First-principles data

| crystal | space group | case | functional | remark | result |
|---|---|---|---|---|---|
| vacant O site near the boundary between non-crystalline HfO2 and non-crystalline InGaZnO4 | - | a-HfO2 side of interface 1, d = 5.7 Å | TASK | one site in one model; shallow levels aren't counted; a lower structure may be missing | stable charge q between the valence and conduction band edges of a-InGaZnO4 2 e |
| HfZrO4 | Pc, no. 7 | N_O, polar orthorhombic phase, Hf and Zr in alternate (001) planes, charge +3, at a 3-fold site of O, C1 symmetry, local vibrational mode: the 2nd highest of 2, mainly a stretch of O-N | RPBE at r2SCAN's lattice | its lab check passed, but had no case like this; the structure may be metastable in r2SCAN; may lie within the host's longitudinal optical band | harmonic vibrational wavenumber 791 1/cm |
| clean TiN(100) surface | - | reaction nPrCOOH → C4H7O2* + H* (by O-H scission, with the H going to the surface's N; nPrCOOH = butanoic acid), at a gas pressure of 10 Pa, in a 1.16 nm² simulation cell | transition-state theory on r2SCAN+rVV10 | this method missed its lab check on sticking probabilities; the saddle may be that of another motion | log10(k_−1/s⁻¹) for the reverse step at 250 °C 8.0; log10 of the gross forward rate per site in s⁻¹ at 250 °C, not corrected for the reverse reaction 4.4 |
| amorphous InGaZnO4 of low density (5.53 g/cm³) | - | In atom (bonded to 5 O at 2.09 to 2.43 Å), defect-free, quenched sample 1 | r2SCAN | such values missed their lab check, which had only other elements; a learned potential made the glass | ¹¹⁵In nuclear quadrupole coupling constant (C_Q) -189 MHz; EFG asymmetry parameter η 0.35 |
| Be-doped rocksalt AlN with 12.5% cation substitution and charge-compensating vacancies on 4.17% of the nitrogen sites | - | zero stress, one Al42Be6N46 special quasirandom structure (SQS) | HSE06 on r2SCAN+rVV10 geometries | this method missed its lab check | calculated band gap (counting any defect levels) 2.6 eV |
| the Σ29 (730)[001] symmetric tilt grain boundary in bcc Ta | - | - | RPBE | the same calculation in r2SCAN missed its lab check | EGB 1.500 J/m^2 |
| reaction Al(C2H5)3Cl* + NiCl* → Al(C2H5)2Cl* + Ni(C2H5)Cl* on the Al/Ni-terminated NiAl(110) surface | - | - | optB88-vdW//rev-vdW-DF2 | this method puts whole depositions too far uphill | reaction energy for separately adsorbed reactants and products -0.81 eV |
| the reaction Al(CH3)3Cl* + MoO2Cl* → Al(CH3)2Cl* + MoO2(CH3)Cl* on Mo(111) | - | - | harmonic transition-state theory on rev-vdW-DF2 | this method missed its lab check on barriers; close to its periodic image, so may depend on the cell's size; the barrier may be far too high, as the path may not begin at the reactant's lowest pose; only an estimate, as no saddle converged; further bonds break past the saddle | lg(kf/s⁻¹) at 200 °C, site-normalised, unit coverages 3.4; lg(kf/s⁻¹) at 300 °C, site-normalised, unit coverages 5.1; lg(kf/s⁻¹) at 400 °C, site-normalised, unit coverages 6.3; log10 of the reverse reaction rate per site in s⁻¹ at unit coverages and 300 °C -4.7 |
| COOH* → CO* + OH* on Co/Si-terminated CoSi2(110) | - | - | optB88-vdW//rev-vdW-DF2 | not checked against measurements | reaction energy for separately adsorbed reactants and products -1.19 eV |
| NbRh | Pmma | - | RPBE | the lattice has imaginary phonons at 295 K in one or more functionals | unit-cell edge length a 13.8285 angstrom; b lattice parameter 2.8754 angstrom; c 4.8762 angstrom |
| Ga-doped Si3Ge (P-4m2, 6.25% of Ge sites substituted, 7.5×10²⁰ cm⁻³) | - | chemically ordered alloy, periodic neutral impurities, r2SCAN lattice of the undoped host, spin-orbit coupling neglected | HSE06 on r2SCAN geometries | not checked against measurements | valence band maximum minus Fermi energy for the pristine crystal with an equal number of holes in the rigid-band picture 0.277 eV; density of states at EF with the host bands unperturbed and EF shifted to give the same hole concentration 4.4e+21 per eV per cm³ |
| the reaction P2* → 2 P* on Si-terminated IrSi(011) (axes b < a < c) | - | - | optB88-vdW//rev-vdW-DF2 | not checked against measurements | reaction energy for separately adsorbed reactants and products 0.74 eV |
| antipolar orthorhombic (Pbca) HfO2 doped with 12.5 cat.% Lu, charge-compensated by oxygen vacancies on 3.12% of the O sites | - | zero stress, one Hf28Lu4O62 special quasirandom structure (SQS) | r2SCAN+rVV10 | - | effective coordination number of lutetium 6.6; mean bond length at Lu sites 2.242 angstrom; effective coordination number of hafnium 6.6; mean bond length at Hf sites 2.125 angstrom; effective coordination number of oxygen 3.4; mean bond length at O sites 2.134 angstrom |
| gas-phase dissociative ionization e⁻ + Se(NEtMe)(OH) → Se(NEtMe)⁺ + OH + 2 e⁻ | - | - | ωB97M-V//ωB97X-D3(BJ) | not checked against measurements | thermochemical onset at 0 K 10.20 eV |
| the gas-phase reaction ScCp2Me → ScCp2 + Me | - | - | r2SCAN-D4//PBE0-D3(BJ) | not checked against measurements | bond strength as the dissociation enthalpy at T = 298 K 241.6 kJ/mol |
| α-cristobalite SiO2(101) with 4.9 Q³ silanols/nm² | - | Hf atom (in C2H8GaHfO3; bonded to 3 O, and to 2 O of the surface) of the adsorbed product of the step Hf-O-H* + GaMe3 → Hf-O-GaMe2* + CH4 (earlier: HfCl4 binds at O-H and loses Cl as HCl, then H2O replaces the grafted group's Cl with OH, releasing HCl (three times)), surface coverage 0.61 nm⁻² | r2SCAN ΔSCF on r2SCAN+rVV10 geometries | not checked against measurements; the product may have lower forms; less sure for a transition metal in a compound | XPS chemical shift of Hf 4f7/2 vs. Hf bonded to 4 Cl in HfCl4(g) -1.64 eV; Hf 4f7/2 initial-state shift vs. Hf bound to 4 Cl in HfCl4(g) -1.32 eV; Hf 4f7/2 BE shift due to final-state effects, referenced to Hf with 4 bonded Cl neighbors in HfCl4 vapor -0.32 eV |